First-principles data

Measurements on AgInSe2 (I-42d) find an electronic permittivity of 7.2 (chalcopyrite). chalcopyrite AgInSe2 in I-42d was studied in r²SCAN, where its r2SCAN electronic dielectric constant equals 8.45.
Within HSE, pyrite-type MgTe2 is found to have a theoretical direct band gap of 1.89 eV and a bandgap calculated with spin–orbit coupling (SOC) of 1.78 eV.
Na5Mn3Sb2O10 in P1 was studied in r²SCAN+U, where its bulk modulus equals 84 GPa.
Within r²SCAN, HfMoN2 in Pnma (remark: without scattering by electrons; metallic, and in good metals electrons carry most of the heat; the lattice part leaves out scattering by electrons, so may be too high) is found to have a lattice thermal conductivity along the a axis at 300 K from the Boltzmann transport equation with r2SCAN of 9.59 W m-1 K-1, a κ_L along b at 300 K (r2SCAN, phonon BTE) of 22.12 W m-1 K-1, a c-axis phonon thermal conductivity κ_ph at T = 300 K (Boltzmann transport equation, r²SCAN meta-GGA) of 9.82 W m-1 K-1, a mean κ_lat at 300 K with no phonon–isotope scattering (r2SCAN phonon BTE) of 14.72 W m-1 K-1 and a largest principal value of the r2SCAN BTE lattice thermal conductivity tensor at 300 K of 22.12 W m-1 K-1.
La3In5O12 (lanthanum indium oxide) in Ia-3d, cubic was studied in HSE, where its theoretical direct band gap equals 3.67 eV.
Within r²SCAN, the Zn2GeO4 (210) surface in Pnma, orthorhombic is found to have a valence band maximum below the vacuum level of 7.35 eV.
Measurements on BiTaO4 (phase not stated) find a density of 9.149 g/cm³ (from XRD lattice parameters). orthorhombic BiTaO4 was studied in r²SCAN+rVV10, where its density equals 9.19 g/cm3, its energy above the convex hull of competing phases equals -32 meV per atom and its cohesive energy of the solid equals 6.19 eV per atom.
Within Boltzmann equation in r²SCAN, ordered InSb0.5P0.5 in I-42d, tetragonal is found to have a coherence fraction κ_C/(κ_P + κ_C) at 300 K from r2SCAN BTE calculations of 0.78 %, a highest-to-lowest directional ratio of lattice thermal conductivity κ_l at 300 K obtained by solving the BTE with r2SCAN force constants of 1.04, a lowest directional κ_L at 300 K (r2SCAN, phonon BTE) of 13.51 W m-1 K-1, an average phonon broadening relative to mode frequency at 300 K from the BTE with the r2SCAN functional of 0.61 % and an orientation-averaged phonon thermal conductivity at 300 K from r²SCAN Boltzmann transport calculations of 13.90 W m-1 K-1.
Ni8Pd3As4 in Fm-3m was studied in r²SCAN, from the optical spectrum, where its free-carrier plasma frequency ω_p equals 1.19 eV.
ordered MgSe0.8S0.2 in I-4m2, tetragonal was studied in HSEsol, of the electrons alone, at long wavelengths, where its optical anisotropy Δn equals 0.001 and its n equals 2.049.
Within r²SCAN+U, K2MnO4 (potassium manganese oxide) in Pnma, orthorhombic is found to have an elastic shear modulus of 14 GPa and a Young's modulus of elasticity of 36 GPa.
the defect chalcopyrite HgGa2Te4 (102) surface was studied in r²SCAN+rVV10, where its surface energy γ equals 0.47 J/m2.
MnGa2Se4 (manganese gallium selenide) in I-42m, tetragonal was studied in Boltzmann equation in the hybrid HSE06 (remark: without scattering by spins), where its ratio of largest to smallest principal lattice thermal conductivity at 300 K from the phonon Boltzmann equation at the HSE06 level equals 1.76, its smallest eigenvalue of κ_lat (HSE06, phonon BTE, T = 300 K) equals 5.91 W m-1 K-1 and its Tr(κ_ph)/3 at 300 K at the HSE06 level equals 8.9 W m-1 K-1.
Within r²SCAN, FePt2 intermetallic in I41/amd, tetragonal is found to have a maximum atomic magnetic moment μ_max of 3.41 μ_B, a μ_0M of 1.08 T, an unsigned degree of spin polarisation at E_F of 32 % and an energy gain of the FM state over the most stable alternative spin configuration of 12 meV per magnetic atom.
Within r²SCAN, CaCu2S2 (calcium copper sulfide) in P-3m1, trigonal is found to have a r2SCAN electronic dielectric constant of 7.41.
Experimentally, Tl2S5 (phase not stated) has a band gap of 1.5 eV. Tl2S5 in P212121 was studied in DD-RSH-CAM with spin-orbit coupling, where its theoretical band gap equals 2.58 eV.
A (0001) slab of Y2In2Se5 (yttrium indium selenide) in P-3m1, trigonal was studied in r²SCAN+rVV10, where its workfunction equals 5.81 eV.
Within r²SCAN, the (310) surface of Fe4CoSiB2 in I4/mcm is found to have a surface energy γ of 2.42 J/m2.
Ga4SnSb2Te in I-4, tetragonal (temperature: 600, bands: hse06, carriers: electrons, doping: 19) was studied in r²SCAN's bands fitted to HSE06's (with spin-orbit coupling), where its band gap used in the calculation (HSE06 with spin-orbit coupling) equals 0.52 eV.
Within r²SCAN, a (110) slab of Au2S (gold sulfide) in Pn-3m, cubic (remark: may be polar) is found to have a surface energy γ of 0.83 J/m2.
Within HSE, CeHf7O16 in P1 is found to have a cell volume per atom of 11.4 Å^3/atom.
Within strained cells' levels (r²SCAN, without spin-orbit coupling), Bi3InTe6 (bismuth indium telluride) in R3m, rhombohedral is found to have a CBM deformation potential E_def of 2.2 eV.
As measured, K2CoF4 (I4/mmm) has a density of 3.22 g/cm³. K2NiF4-type K2CoF4 was studied in r²SCAN, where its density equals 3.30 g/cm3, its energy above the convex hull of competing phases equals -10 meV per atom and its cohesive energy of the solid equals 4.13 eV per atom.
Zn2MoO4(SeO3) in P21, monoclinic was studied in r²SCAN, where its largest principal value of the r2SCAN BTE lattice thermal conductivity tensor at 300 K equals 1.42 W m-1 K-1.